Within r2SCAN+rVV10, Cr₃ScAs₃ (#160) is found to have a volumetric mass density of 5.69 g/cm^3, an E_compound − E_competing phases of 147 meV atom⁻¹, an E_coh per atom of 4.07 eV per atom and a N(EF) of 0.41 per eV per atom. Within r2SCAN+U, hexagonal InMnO₃ (#185) (remark: the magnetic order is undecided) is found to have a magnetic moment of 0.27 Bohr magnetons per atom. Mn₂YSi₂ (#139) (j: 0.65, double counting: fixed, bands: pbesol, kelvin: 600) was studied in PBEsol+DMFT at 600 K with J = 0.65 eV and a fixed double counting, paramagnetic, where its energy gap from paramagnetic DMFT equals 0.0 eV, its largest screened local moment along one axis from paramagnetic DMFT equals 1.76 μ_B and its maximum DMFT instantaneous local moment √⟨m_z²⟩ equals 2.49 μ_B. Within DFT (PBEsol), NiCa₃Si₆ (#164) is found to have a rigidity modulus of 50 GPa and an E-modulus of 123 GPa. Within HSE06 hybrid DFT, MgSr₃As₆O₁₈I₂ (#143) is found to have a theoretical Eg^dir of 3.73 eV. Experiment gives PtY (phase not stated) a formation enthalpy of -208 kJ/mol, or -1.078 eV/atom (298 K, high temperature calorimetry). PtY (#63) was studied in the RPA on formation and cohesion (on r2SCAN's orbitals), where its random-phase-approximation (RPA) formation energy equals -1.30 eV per atom and its RPA cohesive energy equals 6.23 eV per atom. Within r2SCAN+rVV10, RuInO₃ (#159) is found to have a V/N of 11.6 Å³ per atom. FeMn₂B₄ (#47) was studied in r2SCAN meta-GGA, where its K0 equals 233 GPa. ZrScY₂O₅N (#1) was studied in AFQMC on cohesion (with the RPA's size correction), where its E_coh (AFQMC) equals 7.20 eV per atom and its fraction of the cohesive energy due to electron correlation equals 31 %. Within r2SCAN+rVV10, Ni₂CoP (#185) is found to have a magnetic moment of 0.00 Bohr magnetons per atom. Within r2SCAN meta-GGA, Pt₂IrFe₂ (#139) is found to have an energy lowering from the most stable collinear to a spiral spin structure of 0.0 meV per magnetic atom, a spin rotation per unit length along the spiral propagation direction of 0 ° per nm, a departure from collinearity between the closest mutually rotated neighbouring moments in the spiral of 0.00 ° and a proportion of the spin-twist energy penalty cancelled by competing interactions of 15 %. Mn₅S₈ (#216) was studied in r2SCAN+rVV10, where its formation enthalpy equals -0.86 eV per atom. Sr2Be3Sc2B2O11 (I-4m2) was studied in DD-r2SCANH with spin-orbit coupling, where its offset of the lowest direct gap above the band gap computed with DD-r²SCANH equals 0.11 eV. a BeFe₁₄Th₃(213̄0) slab (#189) was studied in r2SCAN meta-GGA, where its surface energy per unit area equals 1.93 J/m^2. Within r2SCAN meta-GGA, FeGe2As (R3m) is found to have a formation enthalpy of 0.20 eV per atom. Within r2SCAN+rVV10, HgGa6GeAs8 (F-43m) is found to have a theoretical E_gap of 0.00 eV. Within r2SCAN meta-GGA, AlMo3N5 (P21) (remark: the magnetic order is undecided) is found to have a magnetic moment of 0.00 Bohr magnetons per atom. HfCoS₃ (#62) was studied in r2SCAN+rVV10, where its V/N equals 20.2 Å³ per atom. In the lab, Y2O3 (cubic, Ia-3) shows a bulk modulus of 150 GPa. Within r2SCAN meta-GGA, Y₂O₃ (#146) is found to have a K0 of 83 GPa. Within r2SCAN+U, VFeO₄ (#109) is found to have a magnetic moment of 0.00 Bohr magnetons per atom. Within r2SCAN+rVV10, Cr₂ScAs₂ (#129) is found to have a volumetric mass density of 5.80 g/cm^3, an E_compound − E_competing phases of 169 meV atom⁻¹, an E_coh per atom of 4.21 eV per atom and a N(EF) of 0.45 per eV per atom. Mg5Te4S (P21) was studied in r2SCAN+rVV10, where its volumetric mass density equals 3.58 g/cm^3, its E_compound − E_competing phases equals 24 meV atom⁻¹ and its E_coh per atom equals 3.35 eV per atom. BaZrNbSe5 (P-1) was studied in r2SCAN meta-GGA, where its volumetric mass density equals 5.07 g/cm^3, its E_compound − E_competing phases equals 33 meV atom⁻¹ and its E_coh per atom equals 4.91 eV per atom. SrCrCoPdP3 (C2/m) was studied in r2SCAN meta-GGA, where its V/N equals 17.4 Å³ per atom.